Computed values

With a learned potential, which relaxed it where DFT didn't, we obtain for HgPt₂I₆ (space group P2₁/c, monoclinic) a volume of the structure optimised with an ML potential alone of 36.77 Å^3/atom, a MLIP formation energy of the MLIP-relaxed structure of -0.170 eV per atom and a distance to the convex hull for the structure optimised solely with a machine-learnt potential of 47 meV atom⁻¹.
Calculations on Ca₅SnBr₆ (space group C2/m, monoclinic) with r2SCAN+rVV10 (remark: the crystal is unstable) yield a reaction energy for loss of bromine as a solid of 3.38 eV per Br atom.
Calculations on Na₈UP (space group P4/nmm, tetragonal) with DFT-r2SCAN yield a maximum on-site magnetic moment of 2.37 μ_B and a modulus of the electron spin polarization P(E_F) of 15 %.
With r2SCAN+rVV10, we obtain for PbBiU₄N₄ (space group P4/mmm, tetragonal) a ΔH_f of -1.35 eV per atom.